formula; system; method; remark; quadrupole coupling C_Q of ¹⁷O [MHz]; field-gradient asymmetry η
InGaZnO4 (amorphous, low density, 5.24 g/cm³); "O atom (neighbours Ga at 1.85 Å (which has 4 O), Zn at 1.93 Å (4 O), In at 2.17 Å (6 O); 3.27 Å from the defect) at an O vacancy (charge 0; the missing O was bonded to 1 Ga and 2 Zn; nearest metals Ga at 1.6 Å, Zn at 1.7 Å, Zn at 2.1 Å, Zn at 2.9 Å and Ga at 3.0 Å)"; LAK on r2SCAN geometries; "such values missed their lab check; a learned potential made the glass; includes a lasting rearrangement of the glass"; 3.87; 0.40